Calculated properties

| formula | symmetry | case | method | remark | result |
|---|---|---|---|---|---|
| Sr3In2O5Se | P4/mmm | - | mTASK | doubtful | hole eff. mass (directional harmonic avg.) 1.151 m₀ |
| hexagonal BaZnGa | No. 194 | at the lattice parameters of SrZnGa | HSE06 | doubtful: it relaxed to a cell whose proportions differ from the given one's by over 8% | lowest zone-center optical phonon frequency (negative if imaginary) 63.07 1/cm |